Calculated properties

compound  symmetry  case  method  remark  result
a-In-Zn-O (cation ratio In:Zn = 5:1)  -  Zn atom (bonded to 3 O; to 4 O without the defect; 2.40 Å from the defect) at interstitial H (charge -1; as a hydroxyl; nearest metals Zn at 2.4 Å, In at 2.6 Å, In at 2.6 Å, In at 2.7 Å and In at 2.9 Å)  DFT-r2SCAN  not checked against measurements; a learned potential made the glass; metals trap two of the electrons, and in HSE06 such forms are almost never as stable as charge +1; includes a lasting rearrangement of the glass; without the cell's charged background, about 0.2 eV higher per unit of positive charge; with the core hole its sign may differ  Zn 1s BE shift (initial state only) vs. mean Zn BE of the defect-free film 0.72 eV; initial-state Zn 1s core-level binding energy shift relative to the same atom in the defect-free structure 0.69 eV
F-43m InSb host with germanium incorporated at 6.25% of the antimony lattice positions (9.0×10²⁰ cm⁻³)  -  neutral dopants in a periodic supercell, lattice constants fixed at the undoped r2SCAN+rVV10 values, without SOC  TASK on r2SCAN geometries  not checked against measurements  Fermi level penetration into the valence band (rigid bands of the pure host, same hole density) 0.324 eV; N(EF) of the undoped host with rigid bands at the same hole concentration 4.6e+21 per eV per cm³
clean (001) surface of monoclinic ZrO₂  -  ordered monolayer of the carboxylic acid C13H26O2 (R-COOH → RCOO* + H*, R = dodecyl, H* on a surface anion), molecules packed at 2.48 per nm², 2 to a cell  optB88-vdW on rev-vdW-DF2 geometries  this kind of calculation missed its lab check; such changes were mostly too negative; the surface may rebuild to a lower form; includes a rearrangement of the surface  coating-induced vacuum level shift without band bending -1.22 eV
Ti–O scission by 2 HF(aq) in the Ti(OH)₃-OTi(OH)₃ cluster representing TiO₂  -  3 more waters included explicitly, 1 mol dm⁻³ etchant with its components already associated, metal first takes up the new ligand  ωB97M-V/SMD//B3LYP-D4  this method missed its lab check; the change with temperature is unreliable; the metal has fewer neighbors than in many solids, so may react far more easily than its film; the metal may hold too few waters; ωB97M-V's barriers on metals are below measured ones; forms with a further bridge, which can be much lower, were left out  maximum Gibbs energy rise from the reactants or any minimum to a later transition state at 80 °C 47.9 kJ mol⁻¹; log10 of the Eyring rate constant per bond (s⁻¹) at 80 °C and 1 M preassociated etchant 5.8
AlSb (space group F-43m) doped with O to 1.1×10²¹ cm⁻³ (6.25% substitution of Sb)  -  neutral dopants in periodic images, cell of undoped host at r2SCAN+rVV10, 3m, no SOC  DFT-r2SCAN  not checked against measurements  computed VBM-referenced mean energy of the in-gap impurity band (IB) for minority spin 1.01 eV; computed lower edge of the minority-spin impurity band in the gap relative to the VBM 0.45 eV; computed upper edge of the minority-spin impurity band in the gap, measured from the valence band maximum 1.19 eV; filling fraction of the minority-spin dopant-induced band in the bandgap 0.0 %; fraction of the minority-spin in-gap impurity band localized on O 8 %; weight on the first coordination shell of O of the minority-spin impurity band (IB) within the bandgap 25 %
clean (101̄0) surface of β-Si₃N₄  -  Si atom (in ClH2Si; bonded to 2 H and Cl, and to N of the surface) of reacted SiH2Cl2 (split into ClH2Si (on N) and Cl (on Si)), adsorbed at an areal density of 0.76/nm²  r2SCAN on r2SCAN+rVV10 geometries  other products may be lower  Bader charge on Si in the ground state 2.80 e; q_Bader(Si) with the core hole (hole charge included) 2.24 e; Bader electrons gained by the adsorbate upon core-hole creation (overestimates the charge transfer) 0.35
an O vacancy with added H near the interface of Si4O5N2 on Si(001)  -  4.7 Å into the amorphous Si4O5N2 from interface 1  DFT-r2SCAN  one site in one model; one charge is only metastable; the passivant doesn't stay bonded at the defect; the defect moves or rebonds away from this site; its rebonding leaves an atom further out short of a bond; its depth differs with its charge; the same calculation in HSE06 missed its lab check  Et − Ev (+3/+2), Si -1.03 eV; Et − Ev (+3/+1), Si -1.33 eV; Et − Ev (+2/+1), Si -1.63 eV
gaseous Mg(NH2)(NEt2)  -  name: amido(diethylamido)magnesium  binary-encounter-Bethe (BEB) theory on G0W0 levels//ωB97X-D3(BJ)  this method missed its lab check  maximum total electron-impact ionization cross section 20.7 Å²
amorphous In-Ga-Zn oxide (In:Ga:Zn = 3:1:1)  -  In atom (bonded to 6 O; to 5 O without the defect; 2.63 Å from the defect) at interstitial H (charge -1; as a hydroxyl; nearest metals In at 2.6 Å, Zn at 2.8 Å, In at 2.8 Å, In at 2.9 Å and In at 3.0 Å)  DFT-r2SCAN  not checked against measurements; a learned potential made the glass; it may ionize in a larger cell; metals trap two of the electrons, and in HSE06 such forms are almost never as stable as charge +1; includes a lasting rearrangement of the glass; without the cell's charged background, about 0.2 eV higher per unit of positive charge; with the core hole its sign may differ  In 1s BE shift (initial state only) vs. mean In BE of the defect-free film 0.28 eV; initial-state In 1s core-level binding energy shift relative to the same atom in the defect-free structure -0.04 eV
a-In-Zn-O (cation ratio In:Zn = 1:1)  -  Zn atom (with a share of the trapped electrons; neighbours O at 1.98, 1.98 and 2.12 Å; nearest metal Zn at 2.50 Å; 2.16 Å from the defect) at an O vacancy holding one H (charge -1; as H on metal; the missing O was bonded to 1 In and 3 Zn; nearest metals Zn at 2.2 Å, Zn at 2.2 Å, Zn at 2.2 Å, In at 2.3 Å and Zn at 2.7 Å)  LAK on r2SCAN geometries  such values missed their lab check; a learned potential made the glass; it may ionize in a larger cell; metals trap two of the electrons, and in HSE06 such forms are almost never as stable as charge +1  ⁶⁷Zn quadrupole coupling constant (C_Q) 20.6 MHz; asymmetry parameter η of the electric field gradient tensor 0.31
adsorbate-free W (110) facet  -  surface W atom (bonded to 10 W, and to Si of the adsorbate; level with the adsorbate-free surface's top heavy atom; W-W 2.70 to 3.19 Å, W-adsorbate Si 2.75 Å) beside reacted SiI4 (split into Si (on W) and 4 × I (on W)), adsorbed at an areal density of 0.88/nm²  RPBE ΔSCF on r2SCAN+rVV10 geometries  its lab check passed, but had no case like this; other products may be lower  EB(W 4f7/2) (EF = 0, calibrated to one experimental line) 31.25 eV; W 4f7/2 binding energy shift relative to the substrate peak -0.14 eV
InGaZnO₄ (amorphous, quench rate = 3 K/ps)  -  O atom (bonded to 1 In, 1 Ga and 2 Zn; 3.58 Å from the defect) at interstitial H (charge -1; as H on metal; nearest metals Zn at 1.6 Å, Ga at 1.7 Å, Zn at 3.0 Å, Ga at 3.2 Å and In at 3.3 Å)  HSE06 on r2SCAN geometries  such values missed their lab check; a learned potential made the glass; usually not the lowest form at this charge; the sign means little, as η is near 1  C_Q (e²qQ/h) of ¹⁷O 3.08 MHz
Nb₄N₃  I4/mmm  point defect K_Nb, energetically preferred site among the inequivalent ones  DFT-r2SCAN  not checked against measurements  solution energy of K relative to bulk K and bulk Nb 4.07 eV
gas-phase dissociative electron attachment e⁻ + TiCl3(hmds) → TiCl2(hmds)⁻ + Cl  -  hmds: bis(trimethylsilyl)amido  PBE0-D3(BJ)//ωB97X-D3(BJ)  not checked against measurements  thermochemical threshold Eth(0 K) 2.53 eV
diffusion of the Si self-interstitial along the (211) twin boundary in C11b MoSi2  -  -  DFT-r2SCAN  not checked against measurements  segregation energy referenced to the identical defect in bulk MoSi₂ (negative values favor segregation) -3.30 eV
bare Au(111)  -  ordered monolayer of the thiol C6H5F9S (R-SH → RS* + ½ H2, R = 1H,1H,2H,2H-perfluorohexyl), 3.43 molecules per nm², 1 per cell  rev-vdW-DF2  without the metal adatoms that real thiolates bind; without the herringbone reconstruction  n(gauche) for the tail bonds 0 per cell; average number of bonds to the surface 2 per molecule; mean S_ads–Au_surf bond length 2.46 Å